DFT results

formula, symmetry, theory, remark, result
Zn₂InSbO₆, "R3, rhombohedral", r2SCAN, -, maximum eigenvalue of the hole effective-mass tensor 8.49 m_0; separation ΔE between the top valence band and the next lower band at the hole band edge 0.01 eV; smallest splitting between the lowest and next conduction bands near the conduction band minimum 4.45 eV; minimum splitting between the top two valence bands near the VBM 0.00 eV; energy separation between the CBM and the opposite-spin conduction band edge 0.00 eV; energy separation between the VBM and the opposite-spin valence band edge 0.00 eV
TlSeH, "Cmc2₁, orthorhombic", r2SCAN, -, maximum eigenvalue of the hole effective-mass tensor 2.74 m_0; separation ΔE between the top valence band and the next lower band at the hole band edge 0.15 eV; smallest splitting between the lowest and next conduction bands near the conduction band minimum 0.09 eV; minimum splitting between the top two valence bands near the VBM 0.02 eV; energy separation between the CBM and the opposite-spin conduction band edge 0.00 eV; energy separation between the VBM and the opposite-spin valence band edge 0.00 eV
Ca₂MnCdSb₂F₂, "P-4m2, tetragonal", r2SCAN, or more, maximum eigenvalue of the hole effective-mass tensor 50 m_0
"lead(II,IV) oxide", "Pbam, orthorhombic", r2SCAN, -, maximum eigenvalue of the hole effective-mass tensor 0.91 m_0; separation ΔE between the top valence band and the next lower band at the hole band edge 0.77 eV
BaSr₄CaO₆, "Pmmm, orthorhombic", "a calculation of effective masses (r²SCAN on HSE06's structure, without spin-orbit coupling)", or more, maximum eigenvalue of the hole effective-mass tensor 50 m_0
ZnGaPS, "Pmn2₁, orthorhombic", "a calculation of effective masses (r²SCAN on HSE06's structure, without spin-orbit coupling)", or more, maximum eigenvalue of the hole effective-mass tensor 50 m_0
In5Te6Cl3, Pm, r²SCAN+rVV10, or more, maximum eigenvalue of the hole effective-mass tensor 50 m_0
platinum diiodide, "Pnma, orthorhombic", r²SCAN+rVV10, -, maximum eigenvalue of the hole effective-mass tensor 1.72 m_0; hole DOS mass 2.37 m_0; separation ΔE between the top valence band and the next lower band at the hole band edge 0.00 eV; minimum splitting between the top two valence bands near the VBM 0.00 eV; limited electron DOS mass 3.00 m_0
indium monosulfide, "P4₁22, tetragonal", r²SCAN+rVV10, -, "maximum eigenvalue of the hole effective-mass tensor 0.76 m_0; separation ΔE between the top valence band and the next lower band at the hole band edge 0.31 eV; smallest splitting between the lowest and next conduction bands near the conduction band minimum 0.00 eV; minimum splitting between the top two valence bands near the VBM 0.04 eV; max(⟨m_e*⟩, ⟨m_h*⟩) 0.35 m_0; e–h directional contrast 13.3"
TlSe-type thallium indium diselenide, -, r²SCAN+rVV10, -, maximum eigenvalue of the hole effective-mass tensor 1.64 m_0; separation ΔE between the top valence band and the next lower band at the hole band edge 0.98 eV; smallest splitting between the lowest and next conduction bands near the conduction band minimum 1.43 eV; minimum splitting between the top two valence bands near the VBM 0.93 eV; limited electron DOS mass 0.43 m_0
ZrSn(BO3)2, R-3, r2SCAN, -, maximum eigenvalue of the hole effective-mass tensor 1.82 m_0; separation ΔE between the top valence band and the next lower band at the hole band edge 1.52 eV; smallest splitting between the lowest and next conduction bands near the conduction band minimum 0.11 eV; minimum splitting between the top two valence bands near the VBM 1.27 eV; energy separation between the CBM and the opposite-spin conduction band edge 0.00 eV; energy separation between the VBM and the opposite-spin valence band edge 0.00 eV
KLaCd2O4, P-3m1, r2SCAN, -, maximum eigenvalue of the hole effective-mass tensor 16.82 m_0; separation ΔE between the top valence band and the next lower band at the hole band edge 0.00 eV; smallest splitting between the lowest and next conduction bands near the conduction band minimum 0.85 eV; minimum splitting between the top two valence bands near the VBM 0.00 eV
NaAgO, "I4/mmm, tetragonal", r2SCAN, -, maximum eigenvalue of the hole effective-mass tensor 7.509 m_0; minimum same-k energy spacing between the topmost valence band and the next near the valence band maximum 0.20 eV
LiGaSi₂O₆ clinopyroxene, "C2/c, monoclinic", r2SCAN, -, maximum eigenvalue of the hole effective-mass tensor 28.02 m_0; separation ΔE between the top valence band and the next lower band at the hole band edge 0.20 eV; smallest splitting between the lowest and next conduction bands near the conduction band minimum 2.55 eV; minimum splitting between the top two valence bands near the VBM 0.07 eV; energy separation between the CBM and the opposite-spin conduction band edge 0.00 eV; energy separation between the VBM and the opposite-spin valence band edge 0.00 eV
thallium cadmium fluoride fluoroperovskite, "Pm-3m, cubic", r2SCAN, -, "maximum eigenvalue of the hole effective-mass tensor 1.07 m_0; separation ΔE between the top valence band and the next lower band at the hole band edge 0.00 eV; smallest splitting between the lowest and next conduction bands near the conduction band minimum 3.19 eV; minimum splitting between the top two valence bands near the VBM 0.00 eV; max(⟨m_e*⟩, ⟨m_h*⟩) 1.07 m_0; mean effective mass ratio max(m_e*, m_h*)/min(m_e*, m_h*) 1.76"
Pb₂CdO₂Cl₂, "C2/m, monoclinic", r²SCAN+rVV10, -, maximum eigenvalue of the hole effective-mass tensor 2.27 m_0; separation ΔE between the top valence band and the next lower band at the hole band edge 0.97 eV; smallest splitting between the lowest and next conduction bands near the conduction band minimum 0.52 eV; minimum splitting between the top two valence bands near the VBM 0.68 eV; average in-plane m_e* 0.41 m_0
Cs₂HgPdI₆, "I4/mmm, tetragonal", r²SCAN+rVV10, -, "maximum eigenvalue of the hole effective-mass tensor 3.03 m_0; separation ΔE between the top valence band and the next lower band at the hole band edge 0.15 eV; smallest splitting between the lowest and next conduction bands near the conduction band minimum 1.19 eV; minimum splitting between the top two valence bands near the VBM 0.02 eV; max(m_e*, m_h*) over all directions 3.03 m_0; larger of the electron and hole density-of-states effective masses 3.06 m_0"
α-magnesium bismuthide, "P-3m1, trigonal", r²SCAN+rVV10, -, "maximum eigenvalue of the hole effective-mass tensor 1.05 m_0; separation ΔE between the top valence band and the next lower band at the hole band edge 0.33 eV; smallest splitting between the lowest and next conduction bands near the conduction band minimum 1.04 eV; minimum splitting between the top two valence bands near the VBM 0.22 eV; max(⟨m_e*⟩, ⟨m_h*⟩) 0.20 m_0; e–h directional contrast 7.9"
Cs₂Pt₃Se₄, "Fmmm, orthorhombic", r²SCAN+rVV10, -, "maximum eigenvalue of the hole effective-mass tensor 1.77 m_0; separation ΔE between the top valence band and the next lower band at the hole band edge 0.53 eV; smallest splitting between the lowest and next conduction bands near the conduction band minimum 0.30 eV; minimum splitting between the top two valence bands near the VBM 0.32 eV; max(⟨m_e*⟩, ⟨m_h*⟩) 1.02 m_0"
NbS₂Br₂, "P-1, triclinic", r²SCAN+rVV10, -, maximum eigenvalue of the hole effective-mass tensor 10.22 m_0; separation ΔE between the top valence band and the next lower band at the hole band edge 1.12 eV; smallest splitting between the lowest and next conduction bands near the conduction band minimum 0.44 eV; minimum splitting between the top two valence bands near the VBM 0.74 eV; avg. intralayer hole eff. mass 4.88 m_0
NaNbO2, P63/mmc, r2SCAN, -, "maximum eigenvalue of the hole effective-mass tensor 1.41 m_0; separation ΔE between the top valence band and the next lower band at the hole band edge 0.48 eV; smallest splitting between the lowest and next conduction bands near the conduction band minimum 0.04 eV; minimum splitting between the top two valence bands near the VBM 0.23 eV; max(⟨m_e*⟩, ⟨m_h*⟩) 1.56 m_0"
CsLaGeTe₄, "P2₁, monoclinic", r²SCAN+rVV10, -, maximum eigenvalue of the hole effective-mass tensor 5.68 m_0; hole DOS mass 1.22 m_0; separation ΔE between the top valence band and the next lower band at the hole band edge 0.14 eV; minimum splitting between the top two valence bands near the VBM 0.05 eV
CaPbBr₄, "P2₁/c, monoclinic", r2SCAN, -, maximum eigenvalue of the hole effective-mass tensor 1.11 m_0; separation ΔE between the top valence band and the next lower band at the hole band edge 0.54 eV; smallest splitting between the lowest and next conduction bands near the conduction band minimum 0.50 eV; minimum splitting between the top two valence bands near the VBM 0.39 eV; larger of the average electron and hole effective masses in r2SCAN 0.90 m_0; ⟨m*⟩(heavier carrier)/⟨m*⟩(lighter carrier) in r2SCAN 1.88